Simulation summary

PBEsol on r2SCAN geometries run on zinc(II) oxide (P63mc, No. 186), Ag_Zn at the PSF on the (11-20) plane, 1/2[1-101] translation, in the -1 charge state (remark: not checked against measurements) finished: segregation energy (on the site nearest the fault plane, negative if bound) = -0.323 eV
HSE06 on r2SCAN geometries run on indium(III) phosphide (F-43m, No. 216), interstitial Cu at the (110) antiphase boundary, laterally displaced from the ideal structure, net charge +1 e (e > 0) (remark: not checked against measurements; the reference site may not be converged) finished: segregation energy (on the lowest site in the fault, negative if bound) = 0.012 eV, segregation energy (on the lowest site near the fault, negative if bound) = 0.005 eV
r2SCAN run on nickel monoaluminide (Pm-3m, No. 221), substitutional Ga on the Ni sublattice at an anti-phase boundary on (110), 1/2[1-11] translation, with the structure then moved off ideal parallel to the fault plane (remark: not checked against measurements) finished: segregation energy (on the site nearest the fault plane, negative if bound) = -0.559 eV
r2SCAN run on RuAl (Pm-3m), Ga on Ru's site at the top of the slip by [001] on (110) (remark: not checked against measurements; this method probably overstates the magnetism; the straight path's top, though a path that relaxes sideways is lower) finished: segregation energy (on the site nearest the fault plane, negative if bound) = 0.361 eV, segregation energy (on the lowest site near the fault, negative if bound) = -0.008 eV